First-principles data

Cu2HgSnSe2S2 in Fmm2 by r2SCAN meta-GGA → density 6.037 g/cm³, mean distance to the nearest neighbour 2.391 Å, lattice constant a 8.089 Å, lattice constant b 8.099 Å, lattice constant c 11.23 Å, mean distance from Se to its 4 nearest neighbours 2.523 Å
Ta3NbSn2O12 in P1 by HSE06 hybrid DFT → density 7.564 g/cm³, mean distance to the nearest neighbour 1.923 Å, lattice constant a 4.868 Å, lattice constant b 5.571 Å, lattice constant c 8.960 Å, mean distance from Ta to its 6 nearest neighbours 2.000 Å
CsRb3Br4F4 in Amm2 by HSE06 hybrid DFT → density 3.774 g/cm³, mean distance to the nearest neighbour 2.559 Å, lattice constant a 5.886 Å, lattice constant b 5.885 Å, lattice constant c 19.94 Å, mean distance from Rb to its 5 nearest neighbours 2.912 Å
Cu2HgSiTeS3 in Cm by HSE06 hybrid DFT → density 5.590 g/cm³, mean distance to the nearest neighbour 2.289 Å, lattice constant a 8.045 Å, lattice constant b 7.953 Å, lattice constant c 6.628 Å, β of the conventional cell 125.7 °
Ag2Au2AsP3O8 in Pm by r²SCAN+D3(BJ) → density 6.218 g/cm³, mean distance to the nearest neighbour 1.731 Å, lattice constant a 5.334 Å, lattice constant b 2.772 Å, lattice constant c 16.49 Å, β of the conventional cell 97.34 °
Y2TaNb3Ge4 in C222 by r2SCAN meta-GGA → density 7.913 g/cm³, mean distance to the nearest neighbour 2.678 Å, lattice constant a 5.701 Å, lattice constant b 11.99 Å, lattice constant c 5.700 Å, mean distance from Ta to its 8 nearest neighbours 2.763 Å
CoRh2SeS3 in R-3m by r2SCAN meta-GGA → density 6.344 g/cm³, mean distance to the nearest neighbour 2.218 Å, lattice constant a 6.859 Å, lattice constant c 16.96 Å, mean distance from S to its 4 nearest neighbours 2.323 Å, mean distance from Se to its 4 nearest neighbours 2.407 Å
Sc6Ir3RhCu2 in Cm by r2SCAN meta-GGA → density 8.871 g/cm³, mean distance to the nearest neighbour 2.783 Å, lattice constant a 9.197 Å, lattice constant b 6.346 Å, lattice constant c 7.280 Å, β of the conventional cell 108.5 °
CoCu7Al2 in Pm by GGA-PBEsol → density 7.774 g/cm³, mean distance to the nearest neighbour 2.482 Å, lattice constant a 4.524 Å, lattice constant b 2.599 Å, lattice constant c 10.25 Å, β of the conventional cell 98.69 °
Ag2Zn2InGa in Pm by GGA-PBEsol → density 8.536 g/cm³, mean distance to the nearest neighbour 2.727 Å, mean distance from Ga to its 12 nearest neighbours 2.911 Å, mean distance from In to its 12 nearest neighbours 2.956 Å
Ni4AgAuSn8 in C2/m by r2SCAN meta-GGA → density 8.925 g/cm³, mean distance to the nearest neighbour 2.637 Å, lattice constant a 17.94 Å, lattice constant b 4.244 Å, lattice constant c 7.346 Å, β of the conventional cell 97.81 °
Zr4Cu3AuAlGa3 in R3m by r2SCAN meta-GGA → density 7.407 g/cm³, mean distance to the nearest neighbour 2.599 Å, lattice constant a 8.557 Å, lattice constant c 10.48 Å, mean distance from Au to its 8 nearest neighbours 2.685 Å, mean distance from Cu to its 8 nearest neighbours 2.600 Å
Nb4SeS7 in P3m1 by r²SCAN+D3(BJ) → density 4.744 g/cm³, mean distance to the nearest neighbour 2.481 Å, lattice constant a 6.770 Å, lattice constant c 5.953 Å, mean distance from Se to its 3 nearest neighbours 2.599 Å, mean distance from S to its 3 nearest neighbours 2.473 Å
Ta3NbC4 in Pm-3m by GGA-PBEsol → density 12.94 g/cm³, mean distance to the nearest neighbour 2.222 Å, lattice constant a 4.444 Å, mean distance from Nb to its 6 nearest neighbours 2.222 Å, mean distance from Ta to its 6 nearest neighbours 2.222 Å
Ag4TeSeS4 in Cm by r2SCAN meta-GGA → density 6.381 g/cm³, mean distance to the nearest neighbour 2.617 Å, lattice constant a 12.20 Å, lattice constant b 5.327 Å, lattice constant c 8.644 Å, β of the conventional cell 134.8 °
As2Sb2Te2Se in P21/m by rVV10 → density 5.901 g/cm³, mean distance to the nearest neighbour 2.871 Å, lattice constant a 7.205 Å, lattice constant b 4.181 Å, lattice constant c 13.81 Å, β of the conventional cell 100.3 °